Simulation summary

Calculations on w-AlN:La with La at 16.7% of cation sites ((0001) layer biaxially strained by -1%, one Al40La8N48 quasirandom cell, no configurational averaging) with r2SCAN+rVV10 (remark: not checked against measurements) yield a κ_⊥ (static, perpendicular to c, fixed strain) of 11.06 and a clamped static relative permittivity along the c axis of 13.02.